First-principles data

| compound | space group | system | method | remark | result |
|---|---|---|---|---|---|
| α-quartz SiO$_2$ | P3$_2$21, #154 | lithium at an interstitial site, net spin 1 μB at charge 0 and 0 μB at charge -1 | DD-r2SCAN + one-dimensional multiphonon theory with HSE06 coupling | one charge is never the lowest (negative U); one vibration describes it poorly; such values missed their lab check badly, and real capture can be far faster | direct multiphonon-emission cross section for conduction-band electron capture at 300 K, q = 0 3.1e-14 cm² |
| formation of SiI$_2$OCH(CH$_3$)$_2$* and an adsorbed iodine atom from SiI$_3$OCH(CH$_3$)$_2$* on silicon-terminated C49-type TiSi$_2$(021) (Miller indices for a < c < b) | - | - | harmonic transition-state theory on rev-vdW-DF2 | this method missed its lab check on barriers | log10 of the forward rate constant in s⁻¹ at 200 °C 12.4; log10 of the forward rate constant in s⁻¹ at 300 °C 12.4; log10 of the forward rate constant in s⁻¹ at 400 °C 12.4; log10 k$_b$ (s⁻¹ per site, unit coverages) at 300 °C 0.1; log10 γ at 300 °C, γ = reaction probability per gas-surface collision 0.0 |
| wurtzite GaN | - | boron–zinc defect pair (B$_{Ga}$–Zn$_{Ga}$), charge -1, C1 symmetry, local vibrational mode: the 3rd highest of 8 | HSE06 at r2SCAN's lattice | may lie within the host's longitudinal optical band | harmonic frequency ω 763 1/cm |
| otherwise H-covered Si(001)-2×1 | - | reaction H* + Br* → HBr(g) (recombinative desorption) at the two atoms of one dimer (Si-H and Ge-Br), 2.36 nm² cell | transition-state theory on ωB97M-V//r2SCAN+rVV10 with a CCSD(T) cluster correction | r2SCAN+rVV10 missed its lab check on barriers; the products lie above the transition state; the saddle may be that of another motion | log10 of k in 1/s for the activated step at a temperature of 400 °C -4.4; log10 of k in 1/s for the activated step at a temperature of 600 °C -0.1; log10 of k in 1/s for the activated step at a temperature of 800 °C 2.6; log10 of k in 1/s for the activated step at a temperature of 1000 °C 4.5 |
| wurtzite-structure GaN with 41.7% of its cation sites occupied by Sc | - | (0001) film at -1% biaxial strain, one quasi-random Ga28Sc20N48 cell, uniform polarization reversal through the layered hexagonal structure | PBEsol | not checked against measurements | switching barrier E$_b$ 300.7 meV per formula unit; energy of the polarization-reversed state with respect to the starting state, for a fixed dopant arrangement -1.3 meV per formula unit |
| rhombohedral YOF | R-3m | interstitial H | r²SCAN | - | Q$_{Bader}$(H), q = +1 0.54 e; Q$_{Bader}$(H), q = -1 -0.64 e |
| a bilayer of α-In2Se3-type Ga2Se3 (fourfold side down) on α-In2Se3-type Ga2Se3 (fourfold side up) in AcBbA CbBaC stacking | - | sites lettered from the bottom, anions in capitals | HSE06-D3(BJ) on r2SCAN+rVV10 geometries | not checked against measurements; sensitive to the layer spacing, which this method didn't relax | energy relative to AcBbA BaAcB stacking -5.69 meV per unit cell |
| amorphous indium gallium zinc oxide with an atomic ratio of In:Ga:Zn = 2:1:2 | - | O atom (bonded to 1 In, 1 Ga and 1 Zn; 2.77 Å from the defect) at an O vacancy holding one H (charge +1; as H on metal; the missing O was bonded to 2 In, 1 Ga and 1 Zn; nearest metals Zn at 1.9 Å, In at 2.2 Å, Ga at 2.4 Å, In at 2.6 Å and Zn at 3.1 Å) | HSE06 on r2SCAN geometries | such values missed their lab check; a learned potential made the glass | NQCC C_Q for ¹⁷O 5.27 MHz |
| amorphous In-Ga-Zn oxide (In:Ga:Zn = 1:1:4) | - | O atom (bonded to 1 Ga and 3 Zn; 3.08 Å from the defect) at an O vacancy holding two H (charge +2; as one H on metal and a hydroxyl; the missing O was bonded to 1 Ga and 2 Zn; nearest metals Ga at 1.8 Å, Zn at 1.9 Å, Zn at 2.9 Å, Ga at 3.3 Å and Zn at 3.4 Å) | r²SCAN | such values missed their lab check; a learned potential made the glass | NQCC C_Q for ¹⁷O -2.92 MHz; asymmetry η$_Q$ of the quadrupole coupling tensor 0.67 |
| the gas-phase dissociative ionization e⁻ + SiHBrI2 → SiBrI2⁺ + H + 2 e⁻ | - | - | CCSD(T)//ωB97X-D3(BJ) | not checked against measurements | thermodynamic energy threshold E$_{thr}$ at 0 K 10.92 eV |
| H-terminated Si(001)-2×1 (except at the reaction site) | - | reaction AlCl3(g) → AlCl2* + Cl* (dissociative adsorption) at the two atoms of one dimer (bare Si and bare Si), 2.36 nm² cell | r2SCAN+rVV10 | not checked against measurements | E(pre-reaction complex) − E(surface) − E(gas-phase reactant) -2.32 eV; product energy relative to the isolated reactants -2.14 eV |
| Σ7 (0001) twist grain boundary in hcp Ru | - | - | r²SCAN | - | largest interstitial site radius, taken to the nearest atomic centre rather than the atom's surface 1.98 Å |
| Cu | Fm$\bar{3}$m, #225 | nitrogen at an interstitial site, under 1 bar of N2, if no compound forms | PBEsol on rescaled r2SCAN geometries | the same calculation in r2SCAN missed its lab check on heats of solution | log₁₀ solubility of N (N/host atomic ratio) at 100 °C -29.9; log₁₀ solubility of N (N/host atomic ratio) at 400 °C -18.6; log₁₀ solubility of N (N/host atomic ratio) at 800 °C -13.2 |
| tantalum carbide (Ta$_2$C) | P$\bar{3}$m1, #164 | interstitial silicon (Si$_{i}$) diffusion | optB86b-vdW on r2SCAN geometries | not checked against measurements | migration energy along [001] 3.53 eV; upper-bound activation energy for migration in three dimensions 3.54 eV; formation energy of the highest transition state for Si migration, referenced to bulk Si 7.11 eV; relative energy of the true interstitial configuration, referenced to the most stable configuration with the atom on a host site 0.23 eV; migration barrier for purely interstitial diffusion, without occupying a host lattice site 3.32 eV |
| the bcc W(110) / C54 TiSi2(001) junction | - | listed from the bottom up, matched at 11:4 surface cells, strained by up to 1.7%, each crystal's close-packed rows turned from the last one's by 12°, with a the shortest axis and c the longest | r2SCAN + Landauer transport | this method missed its lab check on sharp joins of pure metals; an idealized interface | resistance-area product 2.01 fΩ m²; mean probability of electron backscattering into the lower W for incidence from that side 65.2 %; average reflection probability of electrons arriving from the overlying TiSi$_2$ 47.1 %; specific Landauer conductance (per unit area) 0.2800 ×10¹⁵ S/m² |
| isolated neutral Zr–I diatomic system | - | lowest electronic state found, head-on collision, by centre-of-mass energy | scalar-relativistic r2SCAN | not checked against measurements; r2SCAN's free Zr atom has a configuration that isn't the lowest in CCSD(T) | classical turning point at 1 eV 2.061 Å; classical turning point at 3 eV 1.980 Å; classical turning point at 10 eV 1.807 Å; classical turning point at 30 eV 1.570 Å; classical turning point at 100 eV 1.256 Å |